[r2SCAN meta-GGA] Ni8Te [I4/mmm, tetragonal] (remark: doubtful: two programs disagree under PBEsol): E_f = 0.06 eV atom⁻¹
[DFT (PBEsol)] AgHg2BSe4 [I-4, tetragonal]: E_f = -0.12 eV atom⁻¹
[r2SCAN+D4] In3Ga2AlAs6 [C2, monoclinic]: E_f = -0.42 eV atom⁻¹
[r2SCAN+D3(BJ)] PdSe6I2 [P-1, triclinic]: E_f = -0.19 eV atom⁻¹